r2SCAN (on a learned potential's structures, which DFT didn't relax again where its forces were small, with any size correction from that potential's own relaxations) gives tetragonal AcOBr (space group P4/nmm) (ion: Cu, by: interstitial, directions: 1) a migration barrier for interstitial Cu of 0.95 eV.

r2SCAN (on a learned potential's structures, which DFT didn't relax again where its forces were small, with any size correction from that potential's own relaxations) gives rhombohedral Sr3YScO6 (space group R-3c) (ion: Cu, by: interstitial, directions: 1) a migration barrier for interstitial Cu of 1.04 eV.

r2SCAN (on a learned potential's structures, which DFT didn't relax again where its forces were small, with any size correction from that potential's own relaxations) gives tetragonal PaAsO (space group P4/nmm) (ion: Cu, by: interstitial, directions: 1) a migration barrier for interstitial Cu of 2.38 eV.

r2SCAN (on a learned potential's structures, which DFT didn't relax again where its forces were small, with any size correction from that potential's own relaxations) gives schafarzikite-type MgSb2O4 a migration barrier for interstitial Cu of 0.27 eV.